1. S3Se2Zn5 (100) surface (C2), 4.3 Å thick film: GGA-PBEsol avg. NN distance rNN 2.238 Å, extent of the slab's atomic coordinates along the surface normal 3.779 Å, shortest nearest-neighbor distance 2.165 Å
2. Sn2GeSi (R3m), Sb substituting for Ge, 14.3% Sb: GGA-PBEsol near-Fermi-level density of states (DOS, window half-width ≈ 0.4 eV) 0.248 states/eV per atom
3. BiVC2 (P3m1), sheet, 1 layer: vdW-DF-C09 near-Fermi-level density of states (DOS, window half-width ≈ 0.2 eV) 0.483 states/eV per atom
4. CdTe2Zn (11-20) surface (R3m), 8.9 Å thick film: HSE06@PBE calculated band-gap energy 2.4 eV